Simulation summary

A random substitutional alloy of Hg0.114Zn0.886Se [F-43m] was studied in r2SCAN+rVV10, where its formation energy equals -0.75 eV per atom.
Within r2SCAN+rVV10 with HSE06 band edges, a cesium vacancy defect in orthorhombic CsS4SiSm [P212121] (in the growth that favours it most) (remark: further charges may be stable) is found to have a formation energy with Fermi level at valence band top (charge 0) of 1.23 eV and a formation energy with Fermi level at valence band top (charge -1) of 1.92 eV.
Within r2SCAN with HSE06 band edges, a sulfur-for-chlorine substitution in monoclinic ClHg2P3 [C2/c] (in the growth that favours it most) is found to have a formation energy with Fermi level at valence band top (charge +1) of 0.20 eV and a formation energy with Fermi level at valence band top (charge -1) of 1.57 eV.
Within HSE06, the (010) surface of Ca2FeGaO5 [Pnma] (ending in half a plane of O over Fe, from the bulk band edges) is found to have an ionization energy of 6.18 eV.